Computed values

[PET-OMat-S (machine-learned potential)] Zr4CN3 (P4/mmm), point defect v_N^× (site 2 of 2), referenced to the elemental phases, 32 atoms per supercell, biaxial ε_∥ = +2.4% in (001): E_form = 3.37 eV
[DFT-LDA] GeSb2Se2Te2 (R3m), point defect v_Te^× (next to 6 Sb), relative to the pure elements, supercell of 28 atoms (remark: doubtful: it includes the strain energy of another functional's geometry): E_form = 1.90 eV
[MACE-MPA-0+D3(BJ) (machine-learned potential)] HfGeO4 (Cmmm), point defect H_i^×, relative to the pure elements, supercell of 24 atoms: E_form = -0.39 eV
[r2SCAN meta-GGA] Au5CoSn6 (P-3m1), point defect Co_i^×, relative to the pure elements, supercell of 36 atoms: E_form = 0.48 eV
[DFT (PBEsol)] ScCu2GaO4 (P-3m1), point defect v_Ga^×, relative to the pure elements, supercell of 32 atoms: E_form = 6.60 eV
[DFT (PBEsol)] Hf2Ta3C5 (C2/m), neutral Ta vacancy (site 2 of 2), 30-atom cell, from the pure elements: E_form = 5.84 eV
[DFT (PBEsol)] ordered Mg0.25Zn0.75O (P3m1), point defect Li_i^×, relative to the pure elements, supercell of 32 atoms: E_form = 0.16 eV
[PET-OMat-S (machine-learned potential)] TaWMo2N4 (P2/m), point defect v_Mo^× (site 1 of 2), relative to the pure elements, supercell of 32 atoms: E_form = 0.63 eV
[SevenNet-l3i5 (machine-learned potential)] B20 NiSi (P213), neutral Si vacancy, 32-atom cell, Si-rich: E_form = -0.53 eV
[DFT (PBE)] ordered Mg0.75Cd0.125Zn0.125O (P4/mmm), point defect Zn_Mg^× (site 2 of 3), relative to the pure elements, supercell of 32 atoms: E_form = 2.82 eV
[MACE-MPA-0+D3(BJ) (machine-learned potential)] Bi4InSbTe9 (P1), point defect v_Te^× (site 4 of 9), relative to the pure elements, supercell of 30 atoms: E_form = 1.45 eV
[r2SCAN meta-GGA] ordered In0.5Ga0.5Te (R-3m), point defect v_In^×, relative to the pure elements, supercell of 28 atoms (remark: doubtful: it includes the strain energy of another functional's geometry): E_form = -0.11 eV
[DFT (PBE)] CuCo2S4 (I41/amd), point defect Co_Cu^×, relative to the pure elements, supercell of 28 atoms: E_form = -0.12 eV
[optB86b-vdW] ordered Hf0.75Zr0.25O2 (Pmm2), point defect v_O^× (site 2 of 6), relative to the pure elements, supercell of 24 atoms (remark: doubtful: it includes the strain energy of another functional's geometry): E_form = 6.58 eV
[DFT (PBEsol)] GeS (R3m), point defect v_Ge^×, supercell size: 32 atoms, chemical potential limit: S-rich (remark: doubtful): E_form = -0.04 eV
[DFT (PBEsol)] Mg3P2 (P-3m1), point defect O_i^×, supercell size: 30 atoms, chemical potential limit: Mg-rich: E_form = -2.54 eV
[SevenNet-l3i5 (machine-learned potential)] ordered Mg0.25Cd0.5Zn0.25O (P3m1), point defect v_O^× (next to 4 Cd), relative to the pure elements, supercell of 32 atoms: E_form = 2.16 eV
[MACE-MPA-0 (machine-learned potential)] InGa5N6 (Pm), point defect In_Ga^× (site 3 of 5), relative to the pure elements, supercell of 24 atoms: E_form = 1.40 eV
[DFT (PBEsol)] Cd2SeTe (R3m), neutral Cd vacancy (next to 1 Se and 3 Te), 28-atom cell, from the pure elements (remark: doubtful): E_form = 2.32 eV
[DFT (PBE)] Sc3InAl2N6 (P3m1), neutral Sc vacancy (site 3 of 3), 48-atom cell, from the pure elements (remark: doubtful: it includes the strain energy of another functional's geometry): E_form = 8.50 eV
[DFT-LDA] KFeCl4 (P21/c), point defect O_i^×, relative to the pure elements, supercell of 24 atoms (remark: doubtful: it includes the strain energy of another functional's geometry): E_form = 0.07 eV
[r2SCAN meta-GGA] Hf5C2N3 (C2/m), neutral Hf vacancy (next to 6 C), 30-atom cell, from the pure elements (remark: doubtful: it includes the strain energy of another functional's geometry): E_form = 7.47 eV
[DFT (PBE)] In (I4/mmm), point defect v_In^×, relative to the pure elements, supercell of 27 atoms: E_form = 0.40 eV; vs lab value: In (I4/mmm): vacancy formation energy 0.55 eV (monovacancy, trapping model analysis, positron annihilation)
[AM05] NiO (R-3m), point defect v_O^×, supercell size: 28 atoms, chemical potential limit: O-rich (remark: doubtful: it includes the strain energy of another functional's geometry): E_form = 2.21 eV